Within r2SCAN+rVV10, polar orthorhombic (Pca21) HfO2 with La on 6.25% of the cation sites and Ta on 6.25% of the cation sites ((001) film at -2% biaxial strain, one quasi-random Hf28La2Ta2O64 cell, uniform polarization reversal with the polar and spacer layers swapping roles) (remark: not checked against measurements) is found to have a transition-state energy for polarization switching, relative to the initial polar state of 65.2 meV per formula unit, an energy of the switched state relative to the initial state, with the dopant sites unchanged of -3.5 meV per formula unit and a spontaneous polarisation along c, taken as half the switched charge of 58.1 μC/cm². Within LDA, Lu-doped polar orthorhombic ZrO2 (Pca2₁) with Lu on 6.25% of cation sites and charge-compensating vacancies on 1.56% of O sites (ε = 0% (biaxial), (001) film, Zr30Lu2O63 SQS supercell, uniform P reversal, oxygen moving across the cation planes via a Pbcm structure) (remark: not checked against measurements) is found to have a transition-state energy for polarization switching, relative to the initial polar state of 140.3 meV per formula unit, an energy of the switched state relative to the initial state, with the dopant sites unchanged of 1.7 meV per formula unit and a spontaneous polarisation along c, taken as half the switched charge of 66.4 μC/cm².